| compound | space group | theory | E_f [eV atom⁻¹] |
|---|---|---|---|
| strontium vanadium oxide Sr₂V₂O₇ | #12 | r2SCAN | -3.01 |